{"compound": "8H-zinc(II) sulfide", "system": "Ti dopant on a Zn site (TiZn) (site 4 of 4), substitution level 1/24", "method": "PBEsol", "net spin magnetic moment per cell [μ_B]": 1.93, "largest single-site spin moment (m_max) [μ_B]": 1.306}
{"compound": "CsZnAs", "space_group": "C2/m, monoclinic", "system": "Sn dopant on an As site (SnAs), substitution level 1/12", "method": "PBEsol", "remark": "doubtful", "net spin magnetic moment per cell [μ_B]": 0.302, "largest single-site spin moment (m_max) [μ_B]": 0.050}
{"compound": "Cu₂In₂SiS₆", "space_group": "Cc, monoclinic", "system": "neutral missing In atom (VIn) (site 1 of 2), 44-site supercell", "method": "r2SCAN+rVV10", "remark": "doubtful: the moment doesn't fit the electron count, so bands are partly filled on this k-mesh", "net spin magnetic moment per cell [μ_B]": 0.641, "largest single-site spin moment (m_max) [μ_B]": 0.215}
{"compound": "Mg2GeO4", "space_group": "Fd-3m", "system": "P substituting for O, 1 in 32", "method": "r²SCAN", "net spin magnetic moment per cell [μ_B]": 1, "largest single-site spin moment (m_max) [μ_B]": 0.390}
{"compound": "SnS2", "space_group": "R-3m", "system": "Ta substituting for Sn (site 2 of 2), 1 in 12", "method": "TM", "remark": "doubtful: the moment doesn't fit the electron count, so bands are partly filled on this k-mesh", "net spin magnetic moment per cell [μ_B]": 0.556, "largest single-site spin moment (m_max) [μ_B]": 0.176}
{"compound": "ZrSHBr", "system": "neutral S antisite on the Br site (SBr) in a sheet, 48-site supercell", "method": "optB86b-vdW", "net spin magnetic moment per cell [μ_B]": 1, "largest single-site spin moment (m_max) [μ_B]": 0.045}
{"compound": "MgLa₂GeO₆", "space_group": "R-3, rhombohedral", "system": "As dopant on an O site (AsO), substitution level 1/18", "method": "r2SCAN+rVV10", "remark": "doubtful", "net spin magnetic moment per cell [μ_B]": 0.125, "largest single-site spin moment (m_max) [μ_B]": 0.039}
{"compound": "In₃Al₂AsSb₄", "space_group": "Imm2, orthorhombic", "system": "neutral missing Al atom (VAl) (next to 2 As and 2 Sb), 30-site supercell", "method": "LDA", "remark": "doubtful", "net spin magnetic moment per cell [μ_B]": 0.000, "largest single-site spin moment (m_max) [μ_B]": 0.000}